First-principles data

Within r2SCAN, the WLuLaB<sub>6</sub> (010) surface (Pbam, no. 55) is found to have a specific surface energy of 1.9 J/m². Within r2SCAN, the Ta<sub>2</sub>AgKSi<sub>4</sub>O<sub>14</sub> (001) surface (P2<sub>1</sub>, no. 4) is found to have a specific surface energy of 0.6 J/m². Within r2SCAN+rVV10, the Au<sub>3</sub>Cs<sub>2</sub> (019) surface (Immm, no. 71) is found to have a specific surface energy of 0.3 J/m². Within r2SCAN+rVV10, the (11-20) surface of LaSbTe3 (R3m) is found to have a specific surface energy of 0.5 J/m². the SrCsAsSe<sub>4</sub> (110) surface (Pnma, no. 62) was studied in r2SCAN+rVV10, where its specific surface energy equals 0.3 J/m². Within r2SCAN+rVV10, the (103) surface of Na7SBr2 (P4/mmm) is found to have a specific surface energy of 0.1 J/m². the NiZn<sub>2</sub>O<sub>4</sub> (110) surface (P4<sub>1</sub>22, no. 91) (spin polarisation off) was studied in r2SCAN+U, where its specific surface energy equals 1.5 J/m². Within r2SCAN, the (11-2) surface of Cs2TiSnW2O8(AsO4)2 (Pm) is found to have a specific surface energy of 0.4 J/m².